DFT results

| Compound | Space group | Case | Method | Density of electronic states g(E) within roughly 0.4 eV on either side of the Fermi level [states/eV per atom] |
|---|---|---|---|---|
| monoclinic Sn2GeSi2 | C2/m, no. 12 | aluminum replacing germanium (AlGe), 1/6 substitution | vdW-DF-cx | 0.143 |